Computed values

* amorphous InGaZnO<sub>4</sub> cooled from the melt at 3 K/ps, In atom (with a share of the trapped electrons; neighbours O at 2.08, 2.22 and 2.28 Å; nearest metal Zn at 2.75 Å; 3.24 Å from the defect) at interstitial H (charge -1; as a hydroxyl; nearest metals Zn at 2.5 Å, Zn at 2.6 Å, Ga at 2.7 Å, Zn at 2.8 Å and Ga at 3.2 Å): LAK ΔSCF on r2SCAN geometries (remark: not checked against measurements; a learned potential made the glass; metals trap two of the electrons, and in HSE06 such forms are almost never as stable as charge +1; includes a lasting rearrangement of the glass; without the cell's charged background, about 0.2 eV higher per unit of positive charge) core-level In 3d binding-energy shift (relative to its element's mean in the defect-free film) -0.19 eV
* a-In–Ga–Zn–O with cation ratio In:Ga:Zn = 4:2:3, In atom (neighbours O at 2.09, 2.12, 2.12, 2.17, 2.18 and 2.29 Å; nearest metal In at 2.92 Å), pristine, quenched model 5: r2SCAN ΔSCF (remark: not checked against measurements; a learned potential made the glass) core-level In 3d binding-energy shift (relative to its element's mean in the defect-free film) -0.09 eV
* a-In–Ga–Zn–O with cation ratio In:Ga:Zn = 1:1:2, In atom (with a share of the trapped electrons; neighbours O at 2.10, 2.10, 2.12 and 2.13 Å; nearest metal In at 2.93 Å; 2.44 Å from the defect) at an O vacancy (charge 0; the missing O was bonded to 2 In and 1 Ga; nearest metals In at 2.0 Å, In at 2.4 Å, Ga at 2.6 Å, Zn at 3.1 Å and In at 3.8 Å): r2SCAN ΔSCF (remark: not checked against measurements; a learned potential made the glass) core-level In 3d binding-energy shift (relative to its element's mean in the defect-free film) -0.76 eV
* a-In–Ga–Zn–O with cation ratio In:Ga:Zn = 4:1:1, In atom (with a share of the trapped electrons; neighbours O at 2.09, 2.18, 2.23 and 2.49 Å; nearest metal Zn at 3.06 Å; 1.69 Å from the defect) at an O vacancy (charge 0; the missing O was bonded to 3 In and 1 Zn; nearest metals In at 1.7 Å, In at 2.1 Å, Zn at 2.3 Å, In at 2.4 Å and Zn at 3.3 Å): r2SCAN ΔSCF (remark: not checked against measurements; a learned potential made the glass; it may ionize in a larger cell) core-level In 3d binding-energy shift (relative to its element's mean in the defect-free film) -0.53 eV
* amorphous In2O3, In atom (with a share of the trapped electrons; neighbours O at 2.07, 2.12, 2.20, 2.39 and 2.51 Å; nearest metal In at 2.87 Å; 1.84 Å from the defect) at an O vacancy (charge 0; the missing O was bonded to 4 In; nearest metals In at 1.6 Å, In at 1.8 Å, In at 2.2 Å, In at 2.5 Å and In at 3.6 Å): HSE06 ΔSCF on r2SCAN geometries (remark: not checked against measurements; a learned potential made the glass) core-level In 3d binding-energy shift (relative to its element's mean in the defect-free film) -0.28 eV
* a-In–Ga–Zn–O with cation ratio In:Ga:Zn = 1:1:4, In atom (neighbours O at 2.13, 2.15, 2.18, 2.22, 2.32 and 2.36 Å; nearest metal Ga at 2.89 Å), pristine, quenched model 4: r2SCAN ΔSCF (remark: not checked against measurements; a learned potential made the glass) core-level In 3d binding-energy shift (relative to its element's mean in the defect-free film) -0.01 eV
* a-In–Ga–Zn–O with cation ratio In:Ga:Zn = 2:2:1, In atom (neighbours O at 2.12, 2.16, 2.16 and 2.18 Å; H at 1.75 Å; nearest metal Ga at 3.24 Å; 1.75 Å from the defect) at interstitial H (charge -1; as H on metal; nearest metals In at 1.7 Å, Ga at 2.5 Å, Ga at 2.6 Å, Zn at 3.2 Å and Ga at 3.3 Å): r2SCAN ΔSCF (remark: not checked against measurements; a learned potential made the glass; usually not the lowest form at this charge; includes a lasting rearrangement of the glass; without the cell's charged background, about 0.2 eV higher per unit of positive charge) core-level In 3d binding-energy shift (relative to its element's mean in the defect-free film) -0.33 eV
* amorphous In-Ga-Zn oxide (In:Ga:Zn = 3:1:1), nearest metal to an H on metal at an O vacancy holding one H (charge +1): HSE06 ΔSCF on r2SCAN geometries (remark: not checked against measurements; a learned potential made the glass; without the cell's charged background, about 0.2 eV higher per unit of positive charge; some sites include a lasting rearrangement of the glass) core-level In 3d binding-energy shift (relative to its element's mean in the defect-free film, mean over 5 sites where that is In) 0.11 eV, core-level In 3d binding-energy shift (relative to its element's mean in the defect-free film, lowest of 5 sites where that is In) -0.17 eV, core-level In 3d binding-energy shift (relative to its element's mean in the defect-free film, highest of 5 sites where that is In) 0.30 eV
* amorphous HfO<sub>2</sub> on an amorphous InGa<sub>3</sub>Zn<sub>2</sub>O<sub>8</sub> substrate, In atom (bonded to 7 O at 2.16 to 2.44 Å; 2.4 Å into the amorphous InGa3Zn2O8 from the interface) in a stack: PBEsol ΔSCF on HSE06 geometries (remark: atoms' shifts narrowly missed their lab check; one small model of the interface) core-level In 3d binding-energy shift (relative to the mean line inside the amorphous InGa3Zn2O8) 0.13 eV, initial-state part of the In 3d shift (relative to the mean line inside the amorphous InGa3Zn2O8) 0.17 eV, final-state (screening) part of the In 3d shift (relative to the mean line inside the amorphous InGa3Zn2O8) -0.04 eV
* a-In–Ga–Zn–O with cation ratio In:Ga:Zn = 10:1:1, In atom (neighbours O at 2.12, 2.15, 2.16, 2.22, 2.38 and 2.63 Å; nearest metal Ga at 3.00 Å; 2.86 Å from the defect) at an O vacancy (charge +2; the missing O was bonded to 3 In; nearest metals In at 2.4 Å, In at 2.6 Å, In at 2.9 Å, In at 2.9 Å and Zn at 3.2 Å): LAK ΔSCF on r2SCAN geometries (remark: not checked against measurements; a learned potential made the glass; without the cell's charged background, about 0.2 eV higher per unit of positive charge) core-level In 3d binding-energy shift (relative to its element's mean in the defect-free film) 1.01 eV
* amorphous HfO2 on amorphous In2O3, In atom (bonded to 4 O at 2.07 to 2.42 Å and 1 N at 2.10 Å; bonded to the added N; 2.3 Å into the amorphous In2O3 from the interface) at an O vacancy with added NH (charge 0; 1.0 Å into the amorphous In2O3 from the interface) in a stack: HSE06 ΔSCF (remark: atoms' shifts narrowly missed their lab check; one small model of the interface) core-level In 3d binding-energy shift (relative to the same atom without the defect) -0.15 eV
* amorphous Al<sub>2</sub>O<sub>3</sub> on an amorphous In<sub>3</sub>GaZn<sub>2</sub>O<sub>8</sub> substrate, In atom (bonded to 6 O at 2.07 to 2.46 Å; 6.8 Å into the amorphous In3GaZn2O8 from the interface) in a stack: r2SCAN ΔSCF on HSE06 geometries (remark: atoms' shifts narrowly missed their lab check; one small model of the interface) core-level In 3d binding-energy shift (relative to the mean line inside the amorphous In3GaZn2O8) -0.01 eV